We ran rSCAN on SnSi2CGe2 (Cm) (+2.4% biaxial strain in the (001) plane) (remark: doubtful) and found that its density of states within about 0.2 eV of the Fermi level is 0.108 states/eV per atom. We ran PBEsol on rhombohedral TiWC (No. 160) and found that its density of states within about 0.2 eV of the Fermi level is 0.689 states/eV per atom, its mean Fermi velocity is 2.683 10⁵ m/s, its Drude plasma energy (mean over directions) is 3.233 eV, its Drude plasma energy (in the basal plane) is 3.141 eV, its Drude plasma energy (along c) is 3.408 eV and its resistivity times mean free path, ρλ (mean over directions) is 13.18 10⁻¹⁶ Ω m². When trigonal IrRu$_{2}$ (No. 164) is calculated with RPBE, the density of states within about 0.2 eV of the Fermi level is 0.973 states/eV per atom and the mean Fermi velocity is 5.809 10⁵ m/s. We ran PBE+D3(BJ) on tetragonal Na$_{5}$AsF$_{2}$ (No. 123) (P = 12 GPa) and found that its density of states within about 0.2 eV of the Fermi level is 0.177 states/eV per atom.